Relaxed structures from a DFT study of randomly placed Ag atoms on Al sites in CuAl2 (I4/mcm); 2.9 per 100 lattice sites, or 4% of the Al sites

They can include metastable forms, forms that only their symmetry keeps from distorting, and reference structures, such as a clean host or a free molecule. Many lattices were held, and may come from another functional. Learned potentials proposed many of the starting structures, and made any amorphous part.

A periodic cell (6 Ag, 134 Al and 70 Cu atoms), relaxed in PBEsol with the lattice free:
210
Lattice="-12.0367 -5.9879 4.7322 -6.064 12.0356 -4.7717 -3.0393 -9.0597 -12.0017" pbc="T T T"
Cu -9.104 2.979 -15.574
Al -8.121 -0.971 -14.388
Al -10.067 0.916 -14.388
Cu -8.952 -3.013 -13.177
Cu -12.129 0.006 -13.196
Cu -9.099 2.994 -13.179
Al -11.09 -4.01 -12.062
Al -10.051 -0.994 -12.053
Al -3.997 -7.005 -12
Al -14.161 -5.107 -12.006
Al -8.121 -5.103 -12.001
Al -17.156 -3.963 -12.021
Al -5.087 -4.009 -11.984
Al -19.081 -2.053 -12.013
Al -13.027 -2.084 -12.027
Al -6.978 -2.078 -11.968
Al -16.109 -1.007 -11.974
Al -14.169 0.883 -11.991
Al -8.145 0.928 -11.981
Al -11.133 2.022 -11.988
Cu -9.079 -9.057 -10.827
Cu -6.062 -6.054 -10.805
Cu -18.107 -6.022 -10.847
Cu -12.081 -6.043 -10.827
Cu -15.04 -3.055 -10.836
Cu -9.06 -3.035 -10.796
Cu -12.087 -0.027 -10.808
Cu -6.061 -0.005 -10.788
Cu -9.079 3.008 -10.794
Al -13.005 -3.959 -9.651
Al -10.018 -11.12 -9.643
Al -13.021 -9.99 -9.644
Al -7.005 -10.005 -9.632
Al -17.132 -8.066 -9.649
Al -11.101 -8.072 -9.574
Al -5.085 -8.105 -9.606
Al -14.142 -6.993 -9.645
Al -8.137 -7.014 -9.617
Al -16.048 -5.067 -9.645
Al -10.04 -5.077 -9.609
Al -19.134 -4.02 -9.649
Al -6.991 -3.989 -9.604
Ag -17.242 -2.136 -9.617
Al -11.104 -2.05 -9.616
Al -5.084 -2.061 -9.581
Al -14.15 -0.981 -9.624
Al -8.127 -0.951 -9.61
Al -16.093 0.929 -9.62
Al -10.034 0.948 -9.61
Al -13.04 2.036 -9.616
Al -7.02 2.057 -9.609
Al -11.131 3.956 -9.593
Al -8.124 5.092 -9.594
Al -4.022 -5.057 -9.549
Cu -12.073 -12.047 -8.444
Cu -9.031 -9.124 -8.436
Cu -15.08 -9.034 -8.448
Cu -6.09 -6.11 -8.423
Cu -18.103 -6.013 -8.447
Cu -12.138 -5.986 -8.44
Cu -15.033 -3.046 -8.43
Cu -9.064 -3.016 -8.411
Cu -12.087 -0.007 -8.417
Cu -6.066 0.014 -8.397
Cu -18.176 0.081 -8.429
Cu -15.109 2.991 -8.416
Cu -9.068 3.017 -8.406
Cu -6.03 5.952 -8.377
Al -14.141 -11.078 -7.253
Al -16.05 -6.975 -7.256
Ag -9.934 -6.909 -7.251
Al -17.143 -3.939 -7.262
Al -19.073 -2.027 -7.27
Al -16.074 -0.97 -7.295
Al -11.106 -9.977 -7.242
Al -13.024 -8.053 -7.238
Al -7.007 -8.136 -7.222
Al -3.996 -6.964 -7.213
Al -14.152 -5.061 -7.223
Al -8.04 -5.019 -7.21
Al -11.12 -3.964 -7.221
Ag -5.201 -3.886 -7.237
Al -13.031 -2.05 -7.226
Al -7.063 -1.991 -7.2
Al -10.029 -0.953 -7.212
Al -3.998 -0.932 -7.204
Al -14.152 0.941 -7.223
Al -8.125 0.96 -7.2
Al -17.165 2.063 -7.21
Al -11.127 2.056 -7.218
Al -5.099 2.061 -7.177
Al -13.043 3.958 -7.211
Al -7.015 3.962 -7.188
Al -10.009 5.094 -7.214
Al -8.086 7.006 -7.221
Al -2.08 -5.022 -7.139
Cu -12.113 -11.979 -6.058
Cu -15.085 -9.017 -6.056
Cu -9.027 -9.108 -6.029
Cu -6.073 -6.09 -6.014
Cu -12.116 -5.977 -6.032
Cu -15.087 -2.988 -6.042
Cu -9.066 -3.006 -6.015
Cu -3.045 -2.923 -6.002
Cu -18.074 -0.041 -6.05
Cu -12.087 0.007 -6.027
Cu -6.059 0.017 -5.999
Cu -15.09 3.014 -6.028
Cu -9.069 3.028 -6.013
Cu -12.077 6.023 -6.012
Cu -6.051 6.014 -5.987
Cu -9.083 9.028 -5.982
Al -14.145 -12.959 -4.86
Al -13.026 -9.931 -4.869
Al -11.078 -8.04 -4.877
Al -14.126 -6.945 -4.856
Al -4.001 -5.015 -4.869
Al -17.124 -2.052 -4.852
Al -8.113 -6.997 -4.837
Al -10.019 -5.069 -4.843
Al -16.045 -5.036 -4.849
Al -6.991 -3.977 -4.824
Al -13.027 -3.935 -4.84
Al -11.115 -2.045 -4.828
Al -5.102 -2.038 -4.811
Al -14.134 -0.943 -4.829
Al -8.114 -0.945 -4.801
Al -2.073 -0.942 -4.786
Al -10.029 0.942 -4.831
Al -16.049 0.963 -4.843
Al -3.994 0.956 -4.803
Al -13.04 2.061 -4.831
Al -7.03 2.067 -4.795
Ag -18.978 2.163 -4.841
Al -17.09 4.038 -4.822
Al -11.138 3.958 -4.837
Al -5.085 3.96 -4.778
Al -14.137 5.072 -4.824
Al -10.008 6.968 -4.798
Al -7.047 8.035 -4.751
Al -8.075 5.053 -4.749
Cu -15.022 -8.964 -3.666
Cu -12.064 -6 -3.64
Cu -6.029 -6.022 -3.631
Cu -15.081 -2.994 -3.644
Cu -9.051 -3.018 -3.629
Cu -3.083 -2.969 -3.6
Cu -12.082 0.001 -3.63
Cu -6.051 0.01 -3.609
Cu -15.09 3.022 -3.629
Cu -9.132 2.962 -3.625
Cu -3.02 2.99 -3.584
Cu -12.084 6.026 -3.622
Cu -5.934 6.045 -3.601
Cu -9.098 9.05 -3.592
Al -10.001 -6.973 -2.473
Al -16.026 -0.935 -2.453
Al -17.148 2.065 -2.453
Al -13 -8.042 -2.444
Al -8.089 -5.071 -2.433
Al -14.108 -5.035 -2.441
Al -5.076 -3.963 -2.423
Al -11.102 -3.946 -2.431
Al -0.973 -2.072 -2.41
Al -13.024 -2.049 -2.441
Al -6.998 -2.048 -2.429
Al -10.015 -0.958 -2.434
Al -3.984 -0.94 -2.403
Al -2.058 0.947 -2.387
Al -14.12 0.973 -2.43
Al -8.111 0.952 -2.419
Al -11.156 2.045 -2.421
Al -5.057 2.03 -2.4
Ag -6.959 3.925 -2.395
Al -13.039 3.976 -2.431
Al -10.1 4.969 -2.423
Al -16.029 5.099 -2.415
Al -3.94 5.053 -2.395
Ag -8.181 6.816 -2.377
Al -14.123 6.997 -2.402
Al -11.122 8.072 -2.401
Cu -12.046 -5.99 -1.245
Cu -15.074 -2.983 -1.247
Cu -9.042 -3.007 -1.234
Cu -12.064 -0.006 -1.233
Cu -6.041 0.002 -1.216
Cu -15.09 3.038 -1.237
Cu -9.127 2.96 -1.209
Cu -3.021 3 -1.19
Cu -12.073 6.022 -1.22
Al -15.998 0.98 -0.061
Al -9.983 -5.056 -0.043
Al -6.983 -3.961 -0.041
Al -13.01 -3.944 -0.044
Al -5.078 -2.056 -0.016
Al -11.095 -2.046 -0.029
Al -8.09 -0.953 -0.029
Al -2.057 -0.962 0.006
Al -14.11 -0.944 -0.04
Al -10.009 0.937 -0.027
Al -3.976 0.942 -0.009
Al -13.026 2.06 -0.043
Al -7.02 2.051 -0.024
Al -17.158 3.967 -0.042
Cu -12.04 -5.993 1.154
Cu -9.035 -3 1.163
Cu -12.053 0.01 1.162
Al -11.087 -3.938 2.355
Al -13.004 -2.034 2.352
Cu -12.037 -6.003 3.542

A periodic cell (6 Ag, 134 Al and 70 Cu atoms), relaxed in PBEsol with the lattice free:
210
Lattice="-2.9841 -3.0721 -11.9993 -2.9842 -15.1004 2.3351 -14.9953 3.0492 2.4242" pbc="T T T"
Cu -5.968 -6.081 -10.812
Cu -8.964 -3.081 -10.803
Cu -2.978 -3.064 -10.799
Al -6.93 -16.143 -9.702
Al -5.059 -14.174 -9.652
Al -7.992 -13.069 -9.618
Al -9.917 -11.16 -9.624
Al -6.909 -10.037 -9.624
Al -10.955 -8.065 -9.607
Al -5.012 -8.122 -9.608
Al -8.026 -7.031 -9.616
Al -9.934 -5.126 -9.598
Al -3.923 -5.118 -9.601
Al -12.935 -4.028 -9.604
Al -6.923 -4.026 -9.606
Al -11.021 -2.129 -9.588
Al -5.017 -2.097 -9.604
Al -14.008 -0.983 -9.591
Cu -8.944 -15.147 -8.443
Cu -11.912 -12.186 -8.432
Cu -5.958 -12.098 -8.438
Cu -8.961 -9.092 -8.418
Cu -15.035 -9.049 -8.414
Cu -11.992 -6.073 -8.404
Cu -5.976 -6.069 -8.412
Cu -17.976 -6.04 -8.404
Cu -8.977 -3.068 -8.405
Cu -2.976 -3.054 -8.402
Cu -14.969 -3.034 -8.391
Al -11.006 -16.124 -7.264
Al -5.045 -16.091 -7.257
Al -13.918 -11.05 -7.289
Al -12.908 -14.191 -7.236
Al -18.9 -14.147 -7.23
Al -6.937 -14.14 -7.187
Al -9.892 -13.1 -7.216
Ag -15.807 -12.962 -7.247
Al -8.005 -11.152 -7.239
Al -11.03 -10.06 -7.249
Al -17.042 -10.045 -7.217
Al -5.002 -10.023 -7.226
Al -18.916 -8.089 -7.215
Al -12.943 -8.127 -7.226
Al -6.934 -8.102 -7.207
Al -3.953 -7.051 -7.175
Al -15.923 -7.008 -7.211
Al -9.932 -7.028 -7.199
Al -14.03 -5.087 -7.201
Al -8.049 -5.11 -7.21
Al -17.023 -3.988 -7.203
Al -11.04 -4.019 -7.21
Al -5.03 -4.016 -7.216
Al -12.925 -2.083 -7.184
Al -6.955 -2.117 -7.18
Al -15.913 -0.958 -7.191
Al -9.931 -1.004 -7.184
Cu -8.997 -15.2 -6.051
Cu -5.902 -12.066 -6.05
Cu -14.926 -15.186 -6.047
Cu -18.034 -12.064 -6.027
Cu -11.967 -12.122 -6.036
Cu -14.977 -9.082 -6.019
Cu -8.99 -9.089 -6.026
Cu -11.993 -6.073 -6.009
Cu -17.961 -6.039 -6.006
Cu -6.025 -6.007 -6.017
Cu -9.016 -3.054 -6.002
Cu -14.987 -3.022 -5.998
Cu -2.985 -3.046 -6.01
Cu -11.991 -0.019 -5.988
Al -6.927 -16.078 -4.854
Al -16.986 -14.123 -4.898
Al -14.028 -13.08 -4.853
Al -11.015 -14.176 -4.843
Al -5.026 -14.133 -4.84
Ag -8.104 -12.977 -4.841
Al -15.941 -11.145 -4.841
Al -9.989 -11.091 -4.825
Al -3.873 -11.13 -4.842
Al -6.969 -10.093 -4.842
Al -18.904 -10.016 -4.829
Al -12.925 -10.049 -4.827
Ag -5.093 -8.181 -4.812
Al -17.008 -8.107 -4.816
Al -11.039 -8.123 -4.825
Al -14.036 -7.03 -4.812
Al -8.046 -7.009 -4.825
Al -15.912 -5.08 -4.811
Al -9.956 -5.095 -4.804
Al -3.96 -5.11 -4.81
Al -12.94 -4.002 -4.807
Al -6.975 -3.983 -4.807
Al -17.036 -2.069 -4.785
Al -11.048 -2.07 -4.791
Al -5.045 -2.099 -4.82
Al -14.04 -0.966 -4.794
Al -8.08 -0.994 -4.801
Al -15.931 0.957 -4.778
Cu -8.999 -15.182 -3.647
Cu -17.982 -12.091 -3.634
Cu -11.984 -12.115 -3.632
Cu -5.902 -12.055 -3.636
Cu -14.97 -9.095 -3.62
Cu -8.983 -9.076 -3.625
Cu -2.894 -9.112 -3.626
Cu -17.903 -6.065 -3.615
Cu -11.99 -6.063 -3.611
Cu -6.04 -5.991 -3.606
Cu -14.978 -3.025 -3.603
Cu -9.017 -3.044 -3.596
Cu -2.991 -3.043 -3.616
Cu -12 -0.002 -3.588
Al -5.04 -16.061 -2.464
Al -6.954 -14.096 -2.453
Al -15.937 -13.06 -2.452
Al -5.001 -9.982 -2.463
Al -3.955 -7.025 -2.477
Al -12.938 -14.157 -2.438
Al -9.918 -13.094 -2.444
Al -3.939 -13.094 -2.4
Al -14.032 -11.147 -2.428
Al -8.015 -11.142 -2.433
Al -17.013 -10.047 -2.421
Al -11.049 -10.026 -2.429
Al -12.939 -8.109 -2.411
Al -6.945 -8.078 -2.437
Al -15.891 -7.026 -2.415
Al -9.956 -7.024 -2.416
Al -14.029 -5.071 -2.41
Al -8.067 -5.089 -2.391
Al -2.051 -5.094 -2.429
Al -17.039 -3.988 -2.411
Al -11.064 -3.992 -2.407
Al -5.044 -3.995 -2.412
Al -12.943 -2.051 -2.392
Al -6.975 -2.108 -2.398
Al -0.942 -2.071 -2.405
Al -4.048 -1.062 -2.403
Al -15.941 -0.962 -2.399
Al -9.959 -0.979 -2.398
Al -14.044 0.954 -2.378
Cu -9.03 -15.186 -1.269
Cu -5.931 -11.97 -1.257
Cu -17.975 -12.086 -1.235
Cu -11.975 -12.096 -1.241
Cu -14.97 -9.085 -1.217
Cu -8.991 -9.065 -1.23
Cu -2.97 -9.052 -1.236
Cu -11.997 -6.048 -1.212
Cu -5.996 -6.04 -1.213
Cu -14.993 -3.006 -1.207
Cu -9.019 -3.036 -1.196
Cu -2.994 -3.031 -1.21
Cu -6.042 -0.08 -1.188
Cu -11.99 0.007 -1.189
Ag -5.182 -14.242 -0.055
Ag -8.055 -13.013 -0.059
Al -11.035 -14.166 -0.047
Al -14.026 -13.048 -0.046
Al -15.921 -11.125 -0.022
Al -9.958 -11.102 -0.046
Al -3.9 -11.1 -0.036
Al -12.925 -10.024 -0.017
Al -6.903 -9.981 -0.046
Al -17.022 -8.104 -0.008
Al -11.026 -8.076 0.028
Al -5 -8.057 -0.037
Al -14.052 -7.004 -0.032
Al -8.049 -7.012 -0.012
Al -2.04 -6.983 -0.041
Al -15.919 -5.054 0.006
Al -9.97 -5.081 0.001
Al -3.948 -5.072 -0.012
Al -12.95 -3.957 -0.013
Al -6.948 -3.974 -0.024
Al -0.94 -3.972 -0.03
Al -5.05 -2.081 0.02
Al -11.047 -2.045 0.01
Al -8.063 -0.977 0.01
Al -14.038 -0.947 -0.003
Al -2.04 -0.948 -0.013
Al -9.944 0.964 0.012
Cu -17.936 -12.107 1.159
Cu -11.972 -12.085 1.157
Cu -5.931 -11.97 1.166
Cu -14.972 -9.059 1.178
Cu -8.947 -9.126 1.161
Cu -2.981 -9.027 1.164
Cu -12.069 -5.993 1.178
Cu -5.988 -6.032 1.183
Cu -14.997 -2.981 1.193
Cu -9.002 -3.019 1.198
Cu -11.99 0.019 1.21
Al -6.937 -14.099 2.292
Al -9.917 -13.079 2.332
Ag -9.849 -6.904 2.335
Al -15.891 -13.019 2.36
Al -13.993 -11.075 2.42
Al -8.003 -11.145 2.358
Al -17.034 -10.031 2.358
Al -11.02 -10.018 2.384
Al -12.943 -8.069 2.394
Al -15.942 -6.976 2.373
Al -14.071 -5.028 2.391
Al -11.065 -3.959 2.391
Al -12.951 -2.017 2.403
Al -14.03 0.988 2.423
Cu -11.932 -12.129 3.545
Cu -17.928 -12.09 3.565
Cu -15.047 -8.999 3.566

A periodic cell (6 Ag, 134 Al and 70 Cu atoms), relaxed in PBEsol with the lattice free:
210
Lattice="12.0926 -6.0322 -0.001 -3.0029 -9.0054 11.9882 -3.0035 -9.0111 -11.9925" pbc="T T T"
Cu -2.96 -8.932 -10.806
Al 7.064 -14.088 -9.591
Al 4.008 -12.994 -9.609
Al 2.079 -11.08 -9.612
Al -0.934 -9.931 -9.598
Cu 3.068 -15.037 -8.399
Cu 0.036 -12.014 -8.403
Cu 6.069 -12.036 -8.401
Cu 3.035 -9.031 -8.4
Cu -2.951 -8.939 -8.392
Al 7.079 -15.988 -7.253
Al -0.914 -14.072 -7.188
Al 5.134 -14.091 -7.204
Al 2.088 -12.982 -7.216
Al 8.129 -12.978 -7.194
Al 4.007 -11.078 -7.203
Al -2.015 -11.03 -7.207
Al 0.978 -9.96 -7.204
Al 7.016 -9.98 -7.197
Al -0.922 -8.05 -7.193
Cu 6.128 -17.978 -5.99
Cu 3.078 -15.02 -6.008
Cu 0.036 -12.006 -6.009
Cu 6.065 -12.031 -6.003
Cu -2.99 -8.996 -5.998
Cu 3.032 -9.027 -5.999
Cu 0.002 -6.013 -5.991
Al 7.049 -20.077 -4.797
Al 2.142 -17.076 -4.815
Al 8.154 -17.07 -4.802
Al -0.91 -15.961 -4.813
Al 5.131 -15.969 -4.792
Al 1.015 -14.056 -4.806
Al 7.051 -14.068 -4.794
Al 4.011 -12.965 -4.81
Al -2.021 -12.937 -4.814
Al 2.09 -11.066 -4.795
Al 8.116 -11.094 -4.8
Al -0.936 -9.955 -4.795
Al 5.088 -9.982 -4.802
Al 0.983 -8.056 -4.797
Al 7.01 -8.081 -4.797
Al -2.055 -6.95 -4.798
Al 3.983 -6.977 -4.802
Al -0.972 -3.967 -4.793
Cu 6.087 -18.022 -3.6
Cu -2.927 -14.958 -3.613
Cu 3.069 -15.019 -3.607
Cu 0.038 -12.004 -3.61
Cu 6.062 -12.031 -3.602
Cu 9.057 -9.054 -3.596
Cu -3 -8.997 -3.598
Cu 3.038 -9.012 -3.598
Cu -0.007 -6.016 -3.587
Al 5.025 -20.005 -2.41
Al 2.101 -18.975 -2.409
Al 4.021 -17.078 -2.415
Al -2.011 -17.043 -2.419
Al 1.01 -15.958 -2.403
Al 7.05 -15.976 -2.388
Ag -5.167 -15.834 -2.405
Al 5.117 -14.07 -2.394
Al -0.895 -14.044 -2.414
Al 2.09 -12.973 -2.404
Al 8.089 -13.017 -2.351
Al -3.94 -12.945 -2.401
Al -2.009 -11.058 -2.41
Al 3.989 -11.065 -2.412
Al 10.014 -11.112 -2.392
Al 0.985 -9.961 -2.405
Al 7.004 -9.985 -2.405
Al -0.939 -8.067 -2.402
Al 5.091 -8.077 -2.398
Al 11.093 -8.099 -2.395
Al 2.075 -6.951 -2.393
Al 8.104 -6.998 -2.409
Al 0.928 -3.96 -2.395
Al 4.01 -5.036 -2.333
Cu 3.041 -21.044 -1.205
Cu 0.034 -18.016 -1.212
Cu 6.084 -18.032 -1.203
Cu -2.923 -14.974 -1.211
Cu 3.058 -15.027 -1.206
Cu 0.044 -12.013 -1.205
Cu 6.01 -11.98 -1.207
Cu -2.938 -9.05 -1.204
Cu 9.057 -9.052 -1.195
Cu 3.031 -9.009 -1.2
Cu 6.093 -6.074 -1.202
Cu -0.004 -6.015 -1.19
Cu 2.945 -2.956 -1.204
Al -3.959 -17.029 -0.069
Al 5.119 -21.988 -0.027
Al 7.072 -20.089 -0.015
Al 1.059 -20.018 -0.001
Al -2.035 -18.96 -0.022
Al 4.008 -18.98 0.009
Al 2.094 -17.079 -0.003
Al 8.143 -17.092 -0.003
Al -0.919 -15.968 -0.004
Al 5.05 -16.045 0.004
Ag 6.948 -14.178 -0.009
Al 1.009 -14.069 -0.01
Al -2.017 -12.951 -0.005
Al 3.997 -12.98 0
Al 2.082 -11.06 -0.005
Al 8.075 -11.112 0.006
Al -0.905 -9.977 0.001
Al 5.074 -9.965 0
Al 0.987 -8.057 0
Al 7.021 -8.105 -0.001
Al -2.06 -6.984 0.007
Al 4.013 -6.958 0.001
Al 8.121 -5.095 0.007
Al 2.077 -5.048 -0.013
Al -0.989 -3.969 0.004
Ag 5.171 -3.867 -0.006
Al 0.926 -2.026 0.018
Al 10.045 -7.017 0.056
Cu 3.072 -21.047 1.193
Cu 6.082 -18.052 1.193
Cu 0.03 -18.022 1.19
Cu -2.971 -15.012 1.185
Cu 3.042 -15.037 1.201
Cu 0.039 -12.032 1.198
Cu 6.009 -11.991 1.21
Cu -2.938 -9.051 1.21
Cu 9.017 -9.092 1.199
Cu 3.038 -9.013 1.202
Cu 6.091 -6.086 1.208
Cu 0.004 -6.018 1.202
Cu 2.973 -2.961 1.196
Al 4.032 -5.035 2.349
Al 5.121 -20.09 2.389
Al 2.096 -18.987 2.407
Al -2.013 -17.061 2.391
Al 4.012 -17.095 2.407
Al 0.991 -15.985 2.397
Al 7.045 -15.993 2.382
Al -5.016 -15.934 2.386
Al -0.924 -14.072 2.399
Al 5.103 -14.097 2.389
Al -3.955 -12.972 2.4
Al 2.081 -12.985 2.402
Al 8.068 -13.028 2.361
Al -2.02 -11.084 2.398
Al 3.98 -11.075 2.403
Al 10.015 -11.111 2.41
Al 0.992 -9.983 2.405
Ag 11.252 -8.173 2.38
Al -0.922 -8.087 2.389
Al 5.112 -8.093 2.405
Al 8.137 -7.005 2.392
Al 2.098 -6.95 2.386
Al 1.032 -4.021 2.403
Al 7.017 -10.031 2.463
Cu 6.077 -18.038 3.59
Cu -2.976 -15.015 3.591
Cu 3.041 -15.04 3.599
Cu 5.993 -12.081 3.604
Cu 0.028 -12.028 3.6
Cu -3.002 -9.026 3.598
Cu 3.042 -9.013 3.597
Cu 9.06 -9.027 3.6
Cu 0.028 -6.024 3.595
Al 7.049 -20.092 4.786
Al 2.085 -17.091 4.796
Al 8.131 -17.105 4.8
Al -0.94 -15.984 4.8
Al 5.091 -16.001 4.795
Al 0.982 -14.086 4.791
Al 7.02 -14.091 4.783
Al -2.049 -12.974 4.787
Al 3.944 -12.982 4.802
Ag 8.225 -11.218 4.838
Al -0.939 -9.985 4.806
Al 5.104 -9.999 4.792
Al 0.996 -8.069 4.804
Al 7.047 -8.079 4.803
Al -1.968 -7.036 4.784
Al 4.013 -6.953 4.792
Al -0.95 -3.94 4.781
Al 2.046 -11.039 4.851
Cu 6.068 -18.048 5.99
Cu 3.032 -15.042 5.997
Cu 9.077 -15.05 5.991
Cu -0.023 -12.077 5.995
Cu 5.98 -12.078 6.007
Cu 3.096 -8.984 5.991
Cu 0.022 -5.996 5.99
Al 7.044 -9.998 7.123
Al 7 -15.999 7.187
Al -0.955 -14.101 7.199
Al 5.079 -14.103 7.203
Al 2.038 -12.984 7.206
Al 8.097 -12.986 7.195
Al -2.048 -11.072 7.187
Al 3.971 -11.06 7.206
Ag 0.857 -9.845 7.198
Al -1.039 -7.964 7.272
Cu 9.025 -15.087 8.379
Cu 3.025 -15.027 8.395
Cu -0.033 -12.075 8.402
Cu 6.032 -12.032 8.391
Cu 3.099 -8.977 8.392
Al 2.024 -11.035 9.547
Al 7.006 -14.093 9.594
Al 3.959 -12.963 9.602
Al -0.974 -9.939 9.564
Cu 9.039 -15.08 10.785
